Calculations on 2H-MoTe$_2$ (space group No. 194) (+1% biaxial strain in the (0001) plane) with r²SCAN+rVV10 yield an energy relative to the unstrained cell of 2.242 meV/atom and a mean in-plane stress, positive in tension of 1.502 GPa. Calculations on FePd (space group No. 141) (+0.5% biaxial strain in the (001) plane) with PET-OMat-S (machine-learned potential) yield an energy relative to the unstrained cell of 0.381 meV/atom and a mean in-plane stress, positive in tension of 0.863 GPa. Calculations on Al3PAs2 (space group I-4m2) (+2% biaxial strain in the (001) plane) with PET-MAD-S 1.6 (machine-learned potential) yield an energy relative to the unstrained cell of 5.889 meV/atom and a mean in-plane stress, positive in tension of 2.099 GPa. Calculations on K2NaLiSSe (space group Pmm2) (+0.5% biaxial strain in the (100) plane) with r2SCAN meta-GGA yield an energy relative to the unstrained cell of 0.216 meV/atom and a mean in-plane stress, positive in tension of 0.266 GPa. With r²SCAN+D3(BJ)-ATM, we obtain for ZnN$_6$ (space group No. 14) (-0.75% uniaxial strain along [010]) (remark: doubtful: the cell isn't fully relaxed) an energy relative to the unstrained cell of 0.069 meV/atom and a uniaxial stress, positive in tension of -0.203 GPa. Calculations on GdTeSe$_2$O (space group No. 129) (+1.2% shear strain between [100] and [001]) with PET-OMat-S (machine-learned potential) yield an energy relative to the unstrained cell of 0.172 meV/atom and a shear stress of 0.202 GPa. Calculations on MgBiO$_3$ (space group No. 148) (+2% biaxial strain in the (10-10) plane) with BEEF-vdW yield an energy relative to the unstrained cell of 6.754 meV/atom and a mean in-plane stress, positive in tension of 3.973 GPa. With DFT (PBEsol), we obtain for zinc blende SiGe (+1.5% biaxial strain in the (111) plane) an energy relative to the unstrained cell of 5.614 meV/atom and a mean in-plane stress, positive in tension of 2.752 GPa. With r2SCAN meta-GGA, we obtain for Sc$_2$InGaO$_6$ (space group No. 164) (-2% uniaxial strain along [0001]) an energy relative to the unstrained cell of 3.910 meV/atom and a uniaxial stress, positive in tension of -4.836 GPa. Calculations on BeCdO$_2$ (space group No. 122) (+1% uniaxial strain along [100]) with SCAN+rVV10 yield an energy relative to the unstrained cell of 0.445 meV/atom and a uniaxial stress, positive in tension of 1.431 GPa. Calculations on In$_3$Ga$_3$P$_4$Sb$_2$ (space group No. 156) (+1.5% shear strain between [11-20] and [1-100]) with r2SCAN meta-GGA yield an energy relative to the unstrained cell of 0.685 meV/atom and a shear stress of 0.567 GPa. With AM05, we obtain for GaSb (+1.5% shear strain between [110] and [001]) an energy relative to the unstrained cell of 0.747 meV/atom and a shear stress of 0.572 GPa. With r2SCAN meta-GGA, we obtain for InAlN2 (space group P3m1) (-0.75% uniaxial strain along [0001]) an energy relative to the unstrained cell of 0.805 meV/atom and a uniaxial stress, positive in tension of -2.013 GPa. With r²SCAN+SOC, we obtain for Ta$_4$Nb$_4$MnFe (space group No. 65) (+0.8% uniaxial strain along [010]) (remark: doubtful) an energy relative to the unstrained cell of 0.950 meV/atom. With OFR2, we obtain for rock salt InAs (-4.5% uniaxial strain along [110]) (remark: doubtful) an energy relative to the unstrained cell of 12.52 meV/atom. With r2SCAN meta-GGA, we obtain for InAl$_2$P$_3$ (space group No. 119) (-1% biaxial strain in the (001) plane) an energy relative to the unstrained cell of 1.736 meV/atom and a mean in-plane stress, positive in tension of -1.266 GPa. Calculations on beta-Sn (space group No. 141) (+3% uniaxial strain along [110]) with PET-OMat-S (machine-learned potential) yield an energy relative to the unstrained cell of 3.951 meV/atom and a uniaxial stress, positive in tension of 1.453 GPa. With PET-OMAD-S (machine-learned potential), we obtain for CrB4 (space group Immm) (+1.6% biaxial strain in the (001) plane, other dimensions held) an energy relative to the unstrained cell of 6.745 meV/atom and a mean in-plane stress, positive in tension of 8.960 GPa. With SOGGA, we obtain for In$_2$Si$_2$O$_7$ (space group No. 12) (-1% uniaxial strain along [001]) an energy relative to the unstrained cell of 0.595 meV/atom and a uniaxial stress, positive in tension of -1.406 GPa. With DFT (PBEsol), we obtain for Ba$_2$ZnF$_6$ (space group No. 164) (-0.75% uniaxial strain along [0001]) an energy relative to the unstrained cell of 0.207 meV/atom and a uniaxial stress, positive in tension of -0.624 GPa. With r²SCAN+rVV10, we obtain for NaInSe2 (space group P-3m1) (-2% biaxial strain in the (0001) plane) an energy relative to the unstrained cell of 7.485 meV/atom and a mean in-plane stress, positive in tension of -2.604 GPa. Calculations on Cd$_2$Zr$_3$O$_8$ (space group No. 12) (-0.8% uniaxial strain along [001]) with DFT (PBEsol) yield an energy relative to the unstrained cell of 0.499 meV/atom and a uniaxial stress, positive in tension of -1.394 GPa. Calculations on rock salt InSe (space group No. 225) (+1.5% biaxial strain in the (001) plane) with optB88-vdW (remark: doubtful: the k-mesh, or the interpolation on it, may be too coarse) yield an energy relative to the unstrained cell of 3.175 meV/atom and a mean in-plane stress, positive in tension of 0.870 GPa. With SevenNet-l3i5 (machine-learned potential), we obtain for cubic CaF$_2$ (-1% uniaxial strain along [110]) an energy relative to the unstrained cell of 0.369 meV/atom and a uniaxial stress, positive in tension of -0.853 GPa. With r2SCAN meta-GGA, we obtain for MgCd4S2Se3 (space group R3m) (-1.5% uniaxial strain along [0001]) an energy relative to the unstrained cell of 1.216 meV/atom and a uniaxial stress, positive in tension of -0.956 GPa. With r²SCAN+D3(BJ), we obtain for NaMg$_2$AlS$_4$ (space group No. 121) (-1.2% biaxial strain in the (100) plane) an energy relative to the unstrained cell of 1.379 meV/atom and a mean in-plane stress, positive in tension of -0.838 GPa. Calculations on orthorhombic PtSi (space group No. 62) (+6.75% shear strain between [010] and [100]) with PET-MAD-S 1.6 (machine-learned potential) yield an energy relative to the unstrained cell of 6.916 meV/atom and a shear stress of 2.171 GPa. With PET-OMAD-S (machine-learned potential), we obtain for In$_5$GaAs$_2$Sb$_4$ (space group No. 5) (+3% biaxial strain in the (001) plane) an energy relative to the unstrained cell of 12.01 meV/atom and a mean in-plane stress, positive in tension of 1.991 GPa. With r2SCAN meta-GGA, we obtain for InAlPAs (space group No. 160) (-0.5% biaxial strain in the (0001) plane) an energy relative to the unstrained cell of 0.617 meV/atom and a mean in-plane stress, positive in tension of -0.803 GPa. With MACE-MPA-0 (machine-learned potential), we obtain for Lu$_3$CuO$_6$ (space group No. 2) (+1% uniaxial strain along [100]) an energy relative to the unstrained cell of 0.621 meV/atom and a uniaxial stress, positive in tension of 1.596 GPa. With DFT-LDA, we obtain for wurtzite SiC (+1.2% uniaxial strain along [1-100]) an energy relative to the unstrained cell of 2.184 meV/atom and a uniaxial stress, positive in tension of 5.799 GPa. Calculations on MgCd$_4$S$_5$ (space group No. 160) (-2.4% biaxial strain in the (11-20) plane) with PET-MAD-S 1.6 (machine-learned potential) yield an energy relative to the unstrained cell of 7.466 meV/atom and a mean in-plane stress, positive in tension of -1.969 GPa.